Calculated properties

At the r2SCAN level, the (100) face of ScCo4Zn8 (I4/mmm) shows a fluorine adsorption energy calculated with the r²SCAN functional of -1.883 eV. According to r2SCAN, ThRhAl (P-62m) (remark: −2.85 eV on another face) has a fluorine adsorption energy calculated with the r²SCAN functional of -2.512 eV. According to r2SCAN, Ta6CN2 (P-31m) (remark: −2.38 eV and −2.95 eV on other faces) has a fluorine adsorption energy calculated with the r²SCAN functional of -2.454 eV.